Simulation summary

formula  space group  functional  result
La2CoZnIn  P4/mmm  r2SCAN  unsigned quadrupole coupling constant (QCC) of Co 156 MHz; highest ν_NQR(Co) 33.5 MHz; Zn-site Vzz -14.0 ×10²¹ V/m²; η of the EFG at Zn 0.00; unsigned quadrupole coupling constant (QCC) of Zn 41.4 MHz; highest ν_NQR(Zn) 12.4 MHz
Sc6Sn2CN  P4/mmm  r2SCAN  dNN(Sc–N) 2.22 Å; dNN(Sc–C) 2.24 Å; dNN(Sc–Sn) 3.16 Å
Ca2HgAsP  Cmc21  r2SCAN  mean Bader atomic volume of calcium 14.6 Å³; mean Bader atomic volume of mercury 25.7 Å³; mean Bader atomic volume of arsenic 34.4 Å³; mean Bader atomic volume of phosphorus 33.6 Å³
La6CoSn2  Fm-3m  r2SCAN  450 nm reflectance 54 %; 550 nm reflectance 44 %; 633 nm reflectance 50 %; 650 nm reflectance 51 %
Mg3PtCu2  P-3m1  r2SCAN  450 nm reflectance 71 %; 550 nm reflectance 75 %; 633 nm reflectance 76 %; 650 nm reflectance 76 %
Ba3PdAs4  Immm  r2SCAN+rVV10  bulk elastic modulus 51 GPa
LaNi2Ga3  Cmcm  r2SCAN  450 nm reflectance 48 %; 550 nm reflectance 53 %; 633 nm reflectance 53 %; 650 nm reflectance 53 %
YMnNiSi2  I-4m2  r2SCAN  μ0M 0.58 T; spin polarization at the Fermi level -14 %